First-principles data

At the scalar-relativistic CCSD(T) level, the isolated neutral Os–Bi diatomic system (lowest electronic state found, relative to the separate atoms) (remark: not checked against measurements; lacks spin-orbit coupling, which matters here) shows an interaction energy at a separation of 2.2 Å of -1.209 eV and an interaction energy at a separation of 2.4 Å of -1.931 eV.
According to PBEsol, interstitial N in zinc-blende GaP (F-43m) (in the lowest form on its migration path) (remark: not checked against measurements) has a relaxation volume for q = -1, EF at the VBM of 8.9 Å^3 and a charge-state -1 relaxation volume, Fermi level pinned to the conduction band edge of 12.3 Å^3.
At the r²SCAN + T-matrix and Boltzmann transport level, Sb_Zr in monoclinic ZrO2 (P2_1/c, no. 14) (charge +1, no free-carrier scattering, 1e20 defects/cm³, 300 K, relaxation-time approximation) (remark: this method missed its lab check on dopants that give free carriers; the defect's scattering is probably a little low; the host's anharmonic force constants fit less well than usual) shows a cut-off frequency below which phonon modes account for 50% of the lattice heat conduction of 3.1 THz and a MFP below which phonons contribute 50% of the lattice thermal conductivity of 17 nm.
At the HSE06 on r²SCAN geometries level, an O atom (bonded to 4 In; 2.88 Å from the defect) at an O vacancy holding one H (charge +1; as H on metal; the missing O was bonded to 4 In; nearest metals In at 2.0 Å, In at 2.2 Å, In at 2.8 Å, In at 3.0 Å and In at 3.6 Å) in amorphous In-Zn mixed oxide with a molar In-to-Zn ratio of 5:1 (remark: such values missed their lab check; a learned potential made the glass) shows a nuclear quadrupole coupling constant C_Q of ¹⁷O of -2.00 MHz.
At the r²SCAN with HSE06 band edges level, Gd_Mg in rock-salt MgO (remark: a further charge may be stable; this method missed its lab check) shows a maximum stable charge state of 1 e and a minimum stable charge q_min of 0.00 e.
According to r²SCAN-D4//ωB97X-D3(BJ), the gas-phase ion-pair formation e⁻ + TiCp(NH2) → TiCp⁺ + NH2⁻ + e⁻ (remark: not checked against measurements) has a thermochemical onset at 0 K of 9.16 eV.
According to PBEsol, Ar_i in wurtzite GaN (in the lowest form on its migration path) (remark: not checked against measurements) has a V_rel (q = 0) of 21.2 Å^3.
At the PBEsol + defect scattering theory level, interstitial P in NiSi2 (Fm-3m) (remark: not checked against measurements; the real crystal may never be dilute in its defects) shows a dρ_0/dc (c → 0) of 18.3 μΩ cm per at.%.
According to DD-r²SCAN, Mn_Si in 4H-SiC (on the hexagonal site of Si, net spin 4 μB at charge -1 and 5 μB at charge -2) (remark: such values missed their lab check) has a Franck–Condon relaxation energy in charge state -1 after a vertical transition from charge state -2 of 0.34 eV, a Huang–Rhys S of the final charge state -1 after a vertical transition at the geometry of charge state -2 of 4.5, an effective mode energy in charge state -1, one-dimensional -1/-2 configuration coordinate of 66 meV, a Franck–Condon relaxation energy in charge state -2 after a vertical transition from charge state -1 of 0.36 eV, a Huang–Rhys S of the final charge state -2 after a vertical transition at the geometry of charge state -1 of 4.7 and an effective mode energy in charge state -2, one-dimensional -1/-2 configuration coordinate of 70 meV.
At the DD-PBE0 level, fluorine substituting for oxygen in amorphous indium gallium zinc oxide (In:Ga:Zn = 1:1:2) (at an O site originally bonded to Ga at 1.84 Å, Ga at 1.88 Å, Zn at 1.97 Å) (remark: a learned potential made the glass; not checked against measurements; one site in one model; includes a lasting rearrangement of the glass) shows a reaction energy Er for occupying the vacant O site from ½F2 (charge state going from 0 to +1, electron chemical potential at the CBM, negative if downhill) of -4.32 eV and a reaction energy Er for occupying the vacant O site from ½F2 (charge state going from +2 to +1, electron chemical potential at the CBM, negative if downhill) of -4.37 eV.
According to r2SCAN, an H atom (neighbours Zn at 1.63 Å (which has 2 O), Zn at 1.65 Å (4 O); nearest O at 2.68 and 2.74 Å) at an O vacancy holding two H (charge 0; as two H on metals; the missing O was bonded to 1 Ga and 2 Zn; nearest metals Zn at 1.5 Å, Zn at 2.7 Å, Zn at 2.8 Å, Zn at 3.5 Å and Ga at 3.5 Å) in InGaZnO4 (amorphous) (remark: such values missed their lab check, which had only other elements; a learned potential made the glass; the structure isn't a minimum in HSE06; includes a lasting rearrangement of the glass) has a C_Q(²H) of 0.102 MHz and an EFG asymmetry parameter η of 0.02.
At the PBE0-D3(BJ)//ωB97X-D3(BJ) level, the reaction ReOCl3(g) + e⁻ → ReOCl2⁻(g) + Cl(g) (remark: not checked against measurements) shows a thermochemical onset at 0 K of 1.37 eV.
According to LAK on r²SCAN geometries, a Zn atom (neighbours O at 1.94, 1.96 and 2.10 Å; nearest metal In at 2.94 Å; 4.8 Å from the defect) with the most spin in its sphere at an O vacancy holding one H (charge 0; as H on metal; the missing O was bonded to 1 In and 2 Zn; nearest metals Zn at 1.8 Å, In at 2.2 Å, Zn at 2.5 Å, Zn at 2.8 Å and Zn at 3.0 Å) in amorphous In-Ga-Zn oxide (In:Ga:Zn = 1:3:6) (remark: not checked against measurements; a learned potential made the glass; it may ionize in a larger cell; the isotropic part lacks core polarization; this form is never the stable one in HSE06) has an isotropic ⁶⁷Zn hyperfine coupling constant of 334 MHz, a ⁶⁷Zn HFC tensor principal value of least magnitude of 324 MHz, a principal ⁶⁷Zn hyperfine coupling constant of intermediate magnitude of 325 MHz and a principal ⁶⁷Zn hyperfine coupling constant of largest magnitude of 354 MHz.
At the B3LYP-D4/C-PCM level, the third transition state in the aqueous cleavage of the Si-F bond of Si(OSiH3)3-F (a cluster model of fluorinated SiO2) by water (helped by H3PO4) (3 further explicit waters, etchant at 1 mol/L, associative path; at this point: Si-F breaks and H transfer) shows a r(Si–F_leaving) of 2.121 Å and a magnitude of the imaginary wavenumber of 155 1/cm.
At the r²SCAN+rVV10 level, the etch step (*O)3Si(OH) + HCl(g) → (*O)2SiCl(OH) + *OH (HCl breaking the Si-O back bond) on amorphous SiO2 with 4.1 OH per nm² (at a site where one Si atom starts bonded to O at 1.59, O at 1.61, O at 1.64, O at 1.65 Å, 1.45 nm² cell) (remark: one patch of a glass that a learned potential made; one site of one small amorphous model; the surface is metastable, as it has a lower form) shows a r(Si–Cl) for the newly formed bond, product of 2.06 Å and a r(O–H) for the newly formed bond, product of 0.96 Å.
At the transition-state theory on r²SCAN+rVV10 level, the reaction MoCl5 → MoCl4* + Cl* at a full inhibitor layer of acetylacetone (enol) (bound by Hacac → C5H7O2* + ½ H2; 3.4 per nm²), less one molecule per cell, on bare TiN(100) slab (1.78 nm² cell, gas at 10 Pa) (remark: not checked against measurements; an unconfirmed saddle; with estimated vibrations) shows a log10 of the site-normalised net rate (s⁻¹) at 250 °C, parallel reactions not considered of 4.1, a log10 of the site-normalised net rate (s⁻¹) at 400 °C, parallel reactions not considered of 4.1 and a log10 of the site-normalised net rate (s⁻¹) at 550 °C, parallel reactions not considered of 4.0.
According to transition-state theory on optB88-vdW//r²SCAN+rVV10, the reaction Mo(C6H6)2 → C12H11Mo* + H* (by C-H scission) on Cu2O(100) with 5.6 bridging OH/nm² (model of native copper oxide) (1.43 nm² cell, gas at 10 Pa) (remark: r2SCAN+rVV10 missed its lab check on sticking probabilities; a lower path may exist; a structure isn't fully relaxed) has a log₁₀ of the forward reaction rate per surface site (s⁻¹) at 250 °C, back reaction ignored of -5.8.
At the HISS level, Ga_C in C (Fd-3m, no. 227) (net spin 1 μB at charge 0 and 0 μB at charge -1) (remark: from an extrapolated curve; such barriers missed their lab check, and real ones can be far lower) shows a hole capture barrier Eb (classical, CCD, initial charge state q = -1) of 1.08 eV.
At the r2SCAN level, an O atom (bonded to 3 In; 3.86 Å from the defect) at an O vacancy holding one H (charge -1; as H on metal; the missing O was bonded to 3 In; nearest metals In at 1.4 Å, In at 1.9 Å, In at 2.3 Å, In at 3.1 Å and In at 3.8 Å) in In2O3 (amorphous) (remark: such values missed their lab check; a learned potential made the glass; metals trap two of the electrons, and in HSE06 such forms are almost never as stable as charge +1) shows a nuclear quadrupole coupling constant C_Q of ¹⁷O of 4.01 MHz and an EFG asymmetry parameter η of 0.27.
At the rev-vdW-DF2 level, H2* + O* → OH* + H* on Ru(10-15) predosed to 8.9 O per nm² (1.35 nm² cell) (remark: not checked against measurements; the layer rearranges into a higher form than its reference, and a lower one may exist; the search may have missed a lower arrangement of the layer) shows an energy of reaction with all species adsorbed separately of -0.84 eV.
At the RPBE level, off-center N on the Ni site in Ni2Al3 (P-3m1, no. 164) (remark: not checked against measurements) shows a defect formation energy relative to the lowest-energy N site at the Ni-rich limit where a native defect becomes spontaneous of 0.07 eV, a defect formation energy relative to the lowest-energy N site at the Al-rich limit where a native defect becomes spontaneous of 0.00 eV and a formation energy relative to the most stable N site, at the midpoint of the chemical potential range of 0.00 eV.
According to HSE06 on r²SCAN+rVV10 geometries, Mg-Ta co-doped h-BN-like AlN (16.7% Mg, 8.33% Ta of cation sites), constrained to be planar (clamped to the wurtzite phase's (0001) plane at -2% biaxial strain, one quasi-random Al36Mg8Ta4N48 cell) (remark: not checked against measurements) has a relative energy with respect to the wurtzite film of 474.5 meV per formula unit.
According to LAK + Landauer transport, the symmetric tilt grain boundary (338)[1-10] of C11b-type MoSi2 (remark: the same calculation in r2SCAN missed its lab check on pure metals' clean boundaries; sensitive to the cell, as the crystal has few channels) has an area-specific resistance of 5.52 fΩ m², a mean electron reflection probability of 39.6 % and a ballistic Landauer conductance per unit area of 0.07167 ×10¹⁵ S/m².
At the PBE0-D3(BJ)/SMD//B3LYP-D4 with no outer waters level, the aqueous conversion of [Co(C2H6O2)(H2O)4]²⁺ (octahedral, quartet, ligand bound by 2 alcohol OH, protonated at coordinated alcohol O ×2) to [Co(C2H6O2)(H2O)5]²⁺ (octahedral, quartet, ligand bound by 1 alcohol OH, protonated at alcohol O and coordinated alcohol O) (balanced by liquid water; ligand, in any protonation state: ethylene glycol) (remark: not checked against measurements) shows a ΔG°(25 °C) of 6.2 kJ/mol.
According to RPBE ΔSCF on r²SCAN+rVV10 geometries, an S atom (bonded to 3 Co of the surface) of reacted H2S (split into S (on Co) and 2 × H (on Co)) on clean Co(0001) (coverage 1.19 per nm²) (remark: other products may be lower) has a S 2p3/2 core-level binding energy (CLBE, Fermi-level reference, aligned to one measured peak) of 160.99 eV.
According to PBE0-D3(BJ)/SMD//B3LYP-D4 with no outer waters, the aqueous conversion of [Hf(H3SiO4)(OH)(H2O)5]²⁺ (distorted pentagonal bipyramidal, singlet, ligand bound by 1 O, protonated at O ×3) to [Hf(H3SiO4)(OH)(H2O)6]²⁺ (dodecahedral, singlet, ligand bound by 1 O, protonated at O ×3) (balanced by liquid water; ligand, in any protonation state: silicate) (remark: not checked against measurements) has a ΔG°(25 °C) of 16.2 kJ/mol.
At the PBE0-D3(BJ) level, the gas-phase reaction ZnH(NHtBu) → ZnH + NHtBu (remark: not checked against measurements) shows a reaction enthalpy for bond cleavage at 298 K of 313.3 kJ/mol and a reaction entropy at 298 K and 1 bar of 157 J/(mol K).
At the r²SCAN+rVV10 level, a top Al atom (originally bonded to 2 O and 2 F) carrying 2 C2H5 (the surface has 2 F fewer) on amorphous Al2O3 with 7.2 F/nm² (1.11 nm² cell) (remark: a state may be metastable; one patch of a glass that a learned potential made; the surface is metastable, as it has a lower form) shows a Bader charge of the Al atom of 2.45 e, a Q_Bader(ligands, total) of -1.53 e, an outward atomic displacement of Al of 0.67 Å, a bond length from the Al atom to its nearest bonded surface atom of 1.85 Å and a CN of Al to the surface (remaining bonds, excluding ligands) of 2.
At the r²SCAN+rVV10 level, the reaction FC6H4NH2 → C6H5FN* + H* (by C-H scission) on clean W(110) (1.13 nm² cell) (remark: not checked against measurements) shows an energy change of reaction from isolated reactants to adsorbed products of -3.68 eV.
At the scalar-relativistic r²SCAN level, the isolated neutral Rb–In diatomic system (lowest electronic state found, spin-unrestricted) shows a S² expectation value at an internuclear distance of 0.7 Å of 2.03, a S² expectation value at an internuclear distance of 0.8 Å of 2.02, a S² expectation value at an internuclear distance of 0.9 Å of 2.02, a S² expectation value at an internuclear distance of 1 Å of 2.02, a S² expectation value at an internuclear distance of 1.1 Å of 2.02 and a S² expectation value at an internuclear distance of 1.2 Å of 2.01.
According to r²SCAN-D4//ωB97X-D3(BJ), the gas-phase dissociative electron attachment e⁻ + IrH(chd) → Ir(chd)⁻ + H (chd: 1,3-cyclohexadiene) (remark: not checked against measurements) has a thermochemical onset at 0 K of 2.99 eV.
According to r²SCAN+rVV10, a MoS2 monolayer with an F adatom density of 5.7 nm⁻² (1.40 nm² cell) (remark: a rebuilt layer, which a real surface needn't reach; its electronic state is in doubt) has a mean Bader charge before the modification, lifted surface Mo bonded to 5 F of the added atoms of 1.33 e, a mean Bader charge of lifted surface Mo bonded to 5 F from the added atoms, after modification of 2.79 e, a mean d(Mo–S) of intact back bonds before modification (lifted surface Mo bearing 5 added F) of 2.403 Å and a Mo–S bond length following modification, averaged over the intact back bonds of raised surface Mo bonded to 5 added F of 2.731 Å.